## (100)-oriented monoclinic K$_2$CdSnS$_4$ surface (C2), 17.7-Å-thick slab
PBEsol results
electron affinity χ: 3.9 eV

## (110)-oriented tetragonal PtAg$_3$Zn$_4$ surface (P4/mmm), 8.2-Å-thick slab
r2SCAN results
remark: doubtful
DOS within ~0.2 eV of E$_F$: 0.314 states/eV per atom

## CsRbMgMnF6 (Pmmm)
PBEsol+U results
theoretical band-gap energy: 3.9 eV

## Sr2SbBr (I41/amd), (101) surface, 17.5 Å film
r2SCAN+D4+SOC results
electron affinity χ: 1.6 eV

## La3CoAl3Si2 (P-62m), (10-10) surface, 6.1 Å film
PET-OMat-S (machine-learned potential) results
surface energy σ: 0.9 J m⁻²

## tetragonal SrNi$_4$Cu$_8$ (I4/mmm)
PBEsol+DMFT results
largest paramagnetic-state d-shell local moment at long times: 0.128 μ_B
largest instantaneous d-electron local moment: 0.963 μ_B

## (001)-oriented tetragonal SnGe$_2$ surface (I4$_1$/amd), 13.5 Å thick hydrogen-passivated film
HSE06 results
IP: 4.8 eV

## Ge4SiC (I-4m2)
r2SCAN results
lattice parameter along the a axis: 3.715 Å
cell parameter along the c axis: 15.96 Å

## (100)-oriented tetragonal SrRuIrGa$_2$ surface (I$\bar{4}$m2), 8.5-Å-thick slab
PBEsol results
electron work function: 3.9 eV

## monoclinic Nb$_4$Pd$_3$Pt$_9$ (Cm)
r2SCAN results
average distance between Pt and its 12 nearest neighbours: 2.804 Å
average distance between Pd and its 12 nearest neighbours: 2.808 Å

## (010)-oriented monoclinic Ti$_2$Nb$_2$CN$_3$ surface (C2/m), 6.1-Å-thick slab
HSEsol results
remark: doubtful: it includes the strain energy of another functional's geometry
surface energy σ: 3.1 J m⁻²

## (110)-oriented tetragonal FeCo$_2$Ni surface (P4mm), 5.2-Å-thick slab
BEEF-vdW results
remark: doubtful: it includes the strain energy of another functional's geometry
surface energy σ: 2.4 J m⁻²

## Nb (niobium)
PBEsol results
DOS within ~0.4 eV of E$_F$: 1.435 states/eV per atom

## hexagonal delafossite ScCuO$_2$, gadolinium-for-scandium substitution, 1/8 substitution
PBEsol results
lattice parameter along the a axis: 3.254 Å
cell parameter along the c axis: 11.27 Å
average distance from the dopant site to its 6 nearest neighbors: 2.251 Å
relative change in mean atomic volume: 3.099 %

## orthorhombic MgAlNO (Pca2$_1$), copper-for-magnesium substitution, 1/8 substitution
r2SCAN+rVV10 results
net magnetic moment of the simulation cell (spin only): 1 μ_B
maximum local spin moment: 0.569 μ_B

## NbS (P3m1), Cd substituting for Nb, 1 in 18
SCAN+rVV10 results
DOS within ~0.4 eV of E$_F$: 0.586 states/eV per atom

## triclinic Cd$_3$Tl$_2$Sb$_3$ (P$\bar{1}$)
HSE06 results
theoretical widest DOS gap near the Fermi level E$_F$: 0.391 eV
theoretical HOMO-LUMO gap: 0.391 eV

## orthorhombic Cd$_3$Se$_2$Te (Imm2), sulfur-for-selenium substitution, 1/10 substitution
HSE06 results
remark: doubtful: it includes the strain energy of another functional's geometry
substitution energy: 0.0 eV

## orthorhombic Zn$_2$Cl$_3$Br (Pmm2), aluminum-for-zinc substitution (next to 2 Br and 2 Cl), 1/8 substitution
rVV10 results
substitution energy: 0.8 eV

## orthorhombic SnSi$_{11}$ (C222)
r2SCAN+rVV10 results
theoretical widest DOS gap near the Fermi level E$_F$: 0.612 eV
theoretical HOMO-LUMO gap: 0.612 eV

## (010)-oriented orthorhombic Ta$_2$NbW$_3$ surface (Cmmm), 20.4-Å-thick slab
HSE12 results
electron work function: 5.0 eV

## cubic TiWMoAl (F$\bar{4}$3m), neutral antisite titanium on the aluminum sublattice, 32 atoms per supercell
PBEsol results
DOS within ~0.4 eV of E$_F$: 0.794 states/eV per atom

## NbMoAg2Al4 (Pmm2, orthorhombic)
HSE06 results
DOS within ~0.4 eV of E$_F$: 0.508 states/eV per atom

## ZrTi2SnSe8 (C2/m)
LDA results
DOS within ~0.4 eV of E$_F$: 0.310 states/eV per atom